DFT results

Calculations on the boron-lithium pair (B_Al–Li_Al) in AlN (charge -1, spin 1/2, about C1 symmetry, nucleus: B with 4 N at 1.60 to 1.67 Å, part of the defect, 1.6 Å from the atom with the most spin) with r2SCAN on HSE06 geometries yield an e²qQ/h for ¹¹B of 0.35 MHz and a spin density integrated over the atom's Voronoi cell of -0.016 electrons.
Calculations on the beryllium-vacancy pair (Be_B–V_B) in h-BN (at the measured lattice, charge -1, spin 1/2, about C1 symmetry, nucleus: B with 3 N at 1.42 to 1.50 Å, 4.08 Å from the atom with the most spin) with hybrid DFT (HSE06) yield an e²qQ/h for ¹¹B of 3.21 MHz, an asymmetry parameter η of 0.23, a spin density integrated over the atom's Voronoi cell of 0.007 electrons, an integrated s spin density inside the atomic PAW sphere of 0.002 electrons and a PAW-sphere p spin population of the atom of 0.006 electrons.